| crystal | case | method | remark | oxygen-17 quadrupolar coupling C_Q [MHz] |
|---|---|---|---|---|
| amorphous InGaZnO4 | O atom (bonded to 3 In and 1 Zn; to 2 In, 1 Ga and 1 Zn without the defect; 2.34 Å from the defect) at an O vacancy (charge +2; the missing O was bonded to 2 In and 1 Zn; nearest metals In at 2.0 Å, In at 2.1 Å, Zn at 2.8 Å, Zn at 3.5 Å and Ga at 3.6 Å) | HSE06 on r2SCAN geometries | such values missed their lab check; a learned potential made the glass; includes a lasting rearrangement of the glass; the sign means little, as η is near 1 | -5.67 |